Calculated properties

Formula & Symmetry & Functional & DMC correction to E$_{coh}$ [eV/atom] \\
\hline
Cs$_{20}$P$_6$TeCl$_{14}$ & P$\bar{3}$ & diffusion Monte Carlo on cohesion (with LDA's fixed nodes, against r2SCAN) & 0.08 \\